compound  case  theory  remark  stable charge with the Fermi level at the VBM of amorphous ZrO2 [e]  stable charge with the Fermi level at the CBM of amorphous ZrO2 [e]
oxygen interstitial close to the amorphous ZrO$_{2}$/amorphous Al$_{2}$O$_{3}$ interface  depth 2.7 Å in a-Al$_{2}$O$_{3}$ from interface 1, q = +2: 1 Al and 1 O neighbours, q = -2: 2 Al and 1 Zr neighbours  r2SCAN meta-GGA  one site in one model; shallow levels aren't counted; its depth differs with its charge  2  -2